First-principles data

At the PBEsol level, the (011) surface of CaMnAlF7 (space group P2/m) shows an ionization potential (IP) of 5.11 eV.

At the r2SCAN+rVV10 level, the (110) surface of Na4CaBi2 (space group I-42d) (remark: perhaps lowered by a distortion) shows a surface energy of 0.33 J m-2.

At the r2SCAN level, Ti<sub>3</sub>Co<sub>2</sub>Cu<sub>2</sub>Sb<sub>4</sub> (titanium cobalt copper antimonide) (space group P-4m2) shows a net magnetic moment μ of 0.00 Bohr magnetons per atom.

According to r2SCAN+rVV10, SF<sub>7</sub>B (space group I23) has a theoretical density of 1.31 g/cm^3, a decomposition energy (negative if stable) of 33 meV atom⁻¹ and a cohesive energy of the solid of 4.09 eV atom⁻¹.

According to AMSET (on r2SCAN's bands), Cs<sub>2</sub>Sn<sub>2</sub>O<sub>3</sub> (cesium tin oxide) (space group I2<sub>1</sub>3) (wavelength: 355, thickness: 2000, diameter: 50, bias: 3, gap: HSE06, bands: semilocal) has an electron mobility (μ<sub>e</sub>) in the PD of 29.4 cm² V⁻¹ s⁻¹ and a hole mobility in the photodiode of 58.3 cm² V⁻¹ s⁻¹.

According to r2SCAN+D3, NaBaAsS3 (space group P-3) has a B<sub>0</sub> of 32 GPa.

At the r2SCAN level, Ba<sub>3</sub>Ru<sub>2</sub>O<sub>10</sub> (barium ruthenium oxide) (space group Cm) shows a theoretical density of 4.71 g/cm^3, a decomposition energy (negative if stable) of 42 meV atom⁻¹ and a cohesive energy of the solid of 5.00 eV atom⁻¹.

According to r2SCAN, Ca8MgNiPtCd (space group Imm2) has a shear modulus of elasticity of 13 GPa and an E-modulus of 33 GPa.